Simulation summary

NbLiTe₂ in P6₃/mmc
functional: PBEsol+DMFT
largest lasting magnetic moment of any d shell in the paramagnetic regime: 0.000 Bohr magnetons
max. instantaneous d moment: 1.757 Bohr magnetons

Cd₂Fe₃Ti in P4/mmm, on the lattice of TiFe3Al2
functional: PBEsol+DMFT
largest lasting magnetic moment of any d shell in the paramagnetic regime: 1.453 Bohr magnetons
max. instantaneous d moment: 2.071 Bohr magnetons
QP mass enhancement: 2.441

Pt₂NbSe₃Te₃ in P3m1
functional: PBEsol+DMFT
largest lasting magnetic moment of any d shell in the paramagnetic regime: 0.373 Bohr magnetons
max. instantaneous d moment: 1.792 Bohr magnetons
QP mass enhancement: 1.193

RuSnPb in Ima2
functional: PBEsol+DMFT
largest lasting magnetic moment of any d shell in the paramagnetic regime: 0.169 Bohr magnetons
max. instantaneous d moment: 1.474 Bohr magnetons
QP mass enhancement: 1.178

IrMn in P4/mmm, +1% biaxial strain in the (001) plane
functional: PBEsol+DMFT
largest lasting magnetic moment of any d shell in the paramagnetic regime: 2.063 Bohr magnetons
max. instantaneous d moment: 2.770 Bohr magnetons

TiAsSe₄ in P2/m
functional: PBEsol+DMFT
largest lasting magnetic moment of any d shell in the paramagnetic regime: 0.061 Bohr magnetons
max. instantaneous d moment: 1.480 Bohr magnetons
QP mass enhancement: 1.034

Zn₈NbMn₃ in P3m1, at 10 GPa
functional: PBEsol+DMFT
largest lasting magnetic moment of any d shell in the paramagnetic regime: 3.397 Bohr magnetons
max. instantaneous d moment: 3.543 Bohr magnetons

Co₂LiSbSe₄ in I4̄2m, -0.5% biaxial strain in the (001) plane
functional: PBEsol+DMFT
largest lasting magnetic moment of any d shell in the paramagnetic regime: 1.226 Bohr magnetons
max. instantaneous d moment: 1.771 Bohr magnetons
QP mass enhancement: 2.876

CoLi₂Sr₂O₂Se₂ in I4/mmm
functional: PBEsol+DMFT
largest lasting magnetic moment of any d shell in the paramagnetic regime: 2.829 Bohr magnetons
max. instantaneous d moment: 2.870 Bohr magnetons

CrCu₂Na₂Te₄ in C2/m
functional: PBEsol+DMFT
largest lasting magnetic moment of any d shell in the paramagnetic regime: 3.491 Bohr magnetons
max. instantaneous d moment: 3.688 Bohr magnetons

Nb₂CSe₂ in R3̄m
functional: PBEsol+DMFT
largest lasting magnetic moment of any d shell in the paramagnetic regime: 0.000 Bohr magnetons
max. instantaneous d moment: 1.671 Bohr magnetons
QP mass enhancement: 1.054

Al₄Pt₂Ti in R3̄m, -1.5% biaxial strain in the (11-20) plane
functional: PBEsol+DMFT
largest lasting magnetic moment of any d shell in the paramagnetic regime: 0.602 Bohr magnetons
max. instantaneous d moment: 1.744 Bohr magnetons
QP mass enhancement: 1.389

MoTi₄HfSi₄ in P4/m
functional: PBEsol+DMFT
largest lasting magnetic moment of any d shell in the paramagnetic regime: 0.084 Bohr magnetons
max. instantaneous d moment: 1.754 Bohr magnetons
QP mass enhancement: 1.109

AuFe₂CrN in P4/mmm
functional: PBEsol+DMFT
largest lasting magnetic moment of any d shell in the paramagnetic regime: 2.060 Bohr magnetons
max. instantaneous d moment: 2.808 Bohr magnetons
QP mass enhancement: 4.262

Pd₆ZnTa in P6̄m2
functional: PBEsol+DMFT
largest lasting magnetic moment of any d shell in the paramagnetic regime: 0.012 Bohr magnetons
max. instantaneous d moment: 0.700 Bohr magnetons
QP mass enhancement: 1.016

InAlNi₂Ta₂ in P4̄m2, on the lattice of Ta2Pt2AlIn
functional: PBEsol+DMFT
largest lasting magnetic moment of any d shell in the paramagnetic regime: 0.008 Bohr magnetons
max. instantaneous d moment: 1.060 Bohr magnetons

ZrCoZn5 in P4/mmm, -2.4% biaxial strain in the (001) plane
functional: PBEsol+DMFT
largest lasting magnetic moment of any d shell in the paramagnetic regime: 0.311 Bohr magnetons
max. instantaneous d moment: 1.331 Bohr magnetons
QP mass enhancement: 1.244

Mg2Fe2Ge2N in C2/m
functional: PBEsol+DMFT
largest lasting magnetic moment of any d shell in the paramagnetic regime: 0.316 Bohr magnetons
max. instantaneous d moment: 1.795 Bohr magnetons
QP mass enhancement: 1.381

Co₃Ir₃W₂ in P6̄m2
functional: PBEsol+DMFT
largest lasting magnetic moment of any d shell in the paramagnetic regime: 0.370 Bohr magnetons
max. instantaneous d moment: 1.513 Bohr magnetons
QP mass enhancement: 1.499

NiPtSr₂O₆ in R3̄, -1.5% biaxial strain in the (11-20) plane, other dimensions held
functional: PBEsol+DMFT
largest lasting magnetic moment of any d shell in the paramagnetic regime: 0.190 Bohr magnetons
max. instantaneous d moment: 1.265 Bohr magnetons

Cu₃PtCo₃ in R3m
functional: PBEsol+DMFT
largest lasting magnetic moment of any d shell in the paramagnetic regime: 1.257 Bohr magnetons
max. instantaneous d moment: 1.757 Bohr magnetons
QP mass enhancement: 3.104

AlAgPtMo in F4̄3m
functional: PBEsol+DMFT
largest lasting magnetic moment of any d shell in the paramagnetic regime: 0.688 Bohr magnetons
max. instantaneous d moment: 1.905 Bohr magnetons
QP mass enhancement: 1.359

W5MoN6 in P3m1, -1% biaxial strain in the (0001) plane
functional: PBEsol+DMFT
largest lasting magnetic moment of any d shell in the paramagnetic regime: 0.135 Bohr magnetons
max. instantaneous d moment: 1.748 Bohr magnetons
QP mass enhancement: 1.020

V₂FeSi₂ in P4/mbm
functional: PBEsol+DMFT
largest lasting magnetic moment of any d shell in the paramagnetic regime: 1.055 Bohr magnetons
max. instantaneous d moment: 1.912 Bohr magnetons
QP mass enhancement: 2.562